Ag₂Hg₂US₆ (No. 12) by HSE06 -> computed band gap 1.20 eV